First-principles data

In the lab, AlCu (η, C2/m) shows a density of 5.31 g/cm³. At the PBEsol level, AlCu [Pm-3m] shows a cell parameter a of 2.952 Å, a volumetric mass density of 5.844 g/cc and a mean NN distance of 2.556 Å.
According to PBEsol, SiGe<sub>15</sub> [P3m1] ((0001) plane strained biaxially by -1%) has a cell parameter a of 3.964 Å, a lattice parameter c of 26.32 Å, a volumetric mass density of 5.182 g/cc, a mean NN distance of 2.435 Å, a smallest first-neighbour distance of silicon of 2.419 Å and a longest Si–X distance (X = first-shell neighbor) of 2.422 Å.
According to PBE, Ta2WCN2 [Pm] has a cell parameter a of 5.187 Å, a b-axis lattice constant of 2.898 Å, a lattice parameter c of 5.252 Å, a volumetric mass density of 14.16 g/cc, a mean NN distance of 2.087 Å and a conventional-cell β of 119.5 deg.
At the PBEsol level, SiSn [Pmma] shows a cell parameter a of 5.308 Å, a b-axis lattice constant of 5.321 Å, a lattice parameter c of 3.025 Å, a volumetric mass density of 5.707 g/cc, a mean NN distance of 2.719 Å and a minimum nearest-neighbour distance for Sn of 2.761 Å.
According to PBEsol, HfZrN<sub>2</sub> [P4/mmm] has a cell parameter a of 3.200 Å, a lattice parameter c of 4.531 Å, a volumetric mass density of 10.66 g/cc and a mean NN distance of 2.263 Å.
According to PBEsol, CrRbO<sub>2</sub> [R-3m] (under an applied pressure of 10 GPa) has a cell parameter a of 3.006 Å, a lattice parameter c of 20.19 Å, a volumetric mass density of 5.345 g/cc, a mean NN distance of 2.087 Å and an average distance from the Rb site to its 2 nearest neighbors of 2.415 Å.
At the PBEsol level, Ti2WAl9 [P4/mmm] shows a cell parameter a of 3.959 Å, a lattice parameter c of 11.70 Å, a volumetric mass density of 4.731 g/cc, a mean NN distance of 2.757 Å, a smallest first-neighbour distance of aluminum of 2.735 Å and a longest Al–X distance (X = first-shell neighbor) of 2.824 Å.
At the PBE level, Cu<sub>3</sub>CSe [Pmmm] shows a cell parameter a of 2.790 Å, a b-axis lattice constant of 3.831 Å, a lattice parameter c of 6.519 Å, a volumetric mass density of 6.710 g/cc, a mean NN distance of 2.096 Å and a smallest first-neighbour distance of copper of 1.916 Å.